{"compound": "GaAl4PAs4", "space_group": "No. 44", "system": "(010) surface, 10.0 Å slab", "method": "HSEsol", "calculated direct band gap [eV]": 2.039}
{"compound": "orthorhombic antiperovskite Sr3SiO", "system": "(001) surface, 14.1 Å slab", "method": "HSE12s", "IP [eV]": 1.90}
{"compound": "BaLaZn2Si2", "space_group": "No. 164", "system": "rubidium at the barium position, 11.1% Rb substitution", "method": "HSE06", "DOS near E_F (about ±0.4 eV) [states/eV per atom]": 0.373}
{"compound": "AuGaS2", "space_group": "No. 9", "system": "germanium at the gallium position, site fraction 1/8", "method": "r2SCAN", "remark": "doubtful", "calculated widest band gap in the vicinity of the Fermi level [eV]": 0.615}
{"compound": "ordered InP0.25Sb0.75", "space_group": "No. 160", "system": "(11-20) surface, 4.5 Å slab", "method": "HSE06", "IP [eV]": 5.31}
{"compound": "MgNi2Pd2Ag4", "space_group": "No. 71", "method": "r2SCAN", "average volume per atom [Å³ per atom]": 15.1}
{"compound": "Pt4Ni3Ga", "space_group": "No. 139", "method": "r2SCAN", "remark": "doubtful", "lowest q = 0 optical phonon frequency ν_opt (minus sign if imaginary) [1/cm]": -127.3}
{"compound": "Zr2PdS4", "space_group": "I41/amd", "system": "neutral S vacancy, 28-atom cell", "method": "PBEsol", "remark": "doubtful: a reported test of magnetic order or of stability may not show what is said of it", "maximum change in position of a host atom [Å]": 1.868}
{"compound": "MnZn", "space_group": "No. 123", "method": "PBEsol", "net magnetization [μB per atom]": 1.40}
{"compound": "La8As3PSe4", "space_group": "No. 5", "method": "r2SCAN", "DOS near E_F (about ±0.4 eV) [states/eV per atom]": 0.410, "ΔH_mix relative to La2AsSe (C2/c) and La2PSe (C2/c) [meV per atom]": 0.479}
{"compound": "BaInTaO5", "space_group": "No. 15", "system": "neutral indium antisite on the tantalum site, 32-atom supercell", "method": "PBEsol", "cell spin magnetic moment [μB]": 2, "largest local magnetic moment (spin contribution) [μB]": 0.356}
{"compound": "TiBi4", "space_group": "No. 15", "system": "(001) surface, 6.8 Å slab", "method": "PBEsol", "IP [eV]": 4.35}
{"compound": "Hf7TiC6N2", "space_group": "No. 8", "method": "r2SCAN+rVV10", "DOS near E_F (about ±0.4 eV) [states/eV per atom]": 0.141}
{"compound": "CoPtGe4", "space_group": "No. 166", "method": "BEEF-vdW", "remark": "doubtful: it includes the strain energy of another functional's geometry", "formation energy per atom [eV per atom]": -0.14}
{"compound": "Rb2CoNi2S4", "space_group": "No. 69", "method": "r2SCAN", "cell parameter a [Å]": 5.858, "lattice parameter b [Å]": 9.853, "lattice constant c [Å]": 13.94}
{"compound": "BaNb6AgO9", "space_group": "No. 24", "system": "distant pair", "method": "optPBE-vdW", "DOS near E_F (about ±0.4 eV) [states/eV per atom]": 0.356}